1. RbNa<sub>2</sub>SbSeS<sub>3</sub> (Cm, #8): DFT (r2SCAN) mean distance between the rubidium site and the 18 closest atoms 3.946 Å